Calculations on an H atom (of a hydroxyl; nearest O at 0.994 and 1.66 Å; its O has Zn at 1.99 Å (which has 5 O), Zn at 2.03 Å (4 O), In at 2.57 Å (4 O)) at interstitial H (charge -1; as a hydroxyl; nearest metals Zn at 2.4 Å, Zn at 2.4 Å, Zn at 2.7 Å, Zn at 2.7 Å and Zn at 3.0 Å) in amorphous In-Zn-O with In:Zn = 1:5 with HSE06 on r2SCAN geometries (remark: such values missed their lab check, which had only other elements; a learned potential made the glass; it may ionize in a larger cell; metals trap two of the electrons, and in HSE06 such forms are almost never as stable as charge +1; includes a lasting rearrangement of the glass) yield a ²H NMR quadrupolar coupling parameter C_Q of 0.208 MHz and an EFG asymmetry parameter η of 0.08. With r2SCAN+rVV10, we obtain for an F atom (in C5H2F5O2; bonded to C, and to Al of the surface) of reacted hexafluoroacetylacetone (enol) (split into C5H2F5O2 (on Al and N) and F (on Al)) on bare AlN(10-10) (coverage 1.08 per nm²) (remark: other products may be lower) a r(F-C) of 1.48 Å, a fluorine–aluminum bond distance to the surface of 2.06 Å and a height above the topmost non-hydrogen atom of the adsorbate-free surface of 1.7 Å. Calculations on tetragonal (P42/nmc) HfO2 with La on 6.25% of the cation sites and compensating vacancies on 1.56% of the O sites, with the dopants filling adjacent cation planes in turn, normal to the polar phase's b axis (stress-free, Hf30La2O63 cell) with HSE06 on r2SCAN+rVV10 geometries (remark: not checked against measurements; the tetragonal cell is distorted, and is tetragonal only on average) yield a calculated bandgap (counting any defect levels) of 5.7 eV. With RPBE, we obtain for v_W-mediated Mo_W diffusion in alpha-tungsten (path: the lowest for long-range travel) a migration energy barrier of 1.68 eV. With r2SCAN+rVV10 on rescaled r2SCAN geometries, we obtain for iodine trapped by the silicon vacancy in orthorhombic titanium disilicide in Cmcm (energetically preferred site on the Si sublattice) (remark: not checked against measurements; the lowest interstitial has a host atom off its site, which may take a high barrier to reach; the small cell strains the interstitial, raising its energy; includes the vacancy's move to another kind of site) a log₁₀ cv for 50% I trapping at 100 °C (cv in vacancies per host atom) of -71.8, a log₁₀ cv for 50% I trapping at 400 °C (cv in vacancies per host atom) of -39.8 and a log₁₀ cv for 50% I trapping at 800 °C (cv in vacancies per host atom) of -25.0. Calculations on the product complex of the gas-phase protolysis Ni(CH2CHCH2)Cp + CH3CH2OH → Ni(CH3CH2O)Cp + CH3CHCH2 (total electron spin 0) with ωB97M-V//ωB97X-D3(BJ) (remark: not checked against measurements) yield a relative enthalpy at 298 K (vs. separated reactants) of -3.8 kJ mol⁻¹. With DD-r2SCAN, we obtain for the In_Hf–Ta_Hf complex in m-hafnium oxide (ground-state structure at each charge state q) (remark: the supercell may bias an open shell's anisotropy; not checked against measurements) an algebraically smallest eigenvalue of Pij, the elastic dipole tensor, in the +1 charge state with EF at the valence-band edge (positive if the crystal expands) of -4.1 eV, an intermediate principal component of the defect elastic dipole in charge state +1, Fermi energy at the valence-band maximum, positive for a defect that expands the host of 0.2 eV and a maximum principal elastic dipole, charge +1, EF − E_VBM = 0 (positive for expansion) of 2.4 eV. Calculations on the bond-breaking step that turns adsorbed SiFCH₃ into adsorbed SiCH₃ plus fluorine adatom on Co/Si-terminated CoSi₂(110) with RPBE//rev-vdW-DF2 yield an intrinsic activation energy of the surface step, from the adsorbed reactant of 0.64 eV.